Computed values

Q: What does rev-vdW-DF2 on r2SCAN+rVV10 geometries give for one H2O molecule in a-HfSiO4 (at one cell's lowest site, centred 2.44 Å from the nearest atom of the undisturbed glass, closest contact H to O 1.57 Å) (remark: not checked against measurements; a learned potential made the glass; bonds of the glass change; for the intact gas, which may also react with the glass)?
A: The dissolution energy (referenced to the free gas, negative if favorable) is -1.25 eV.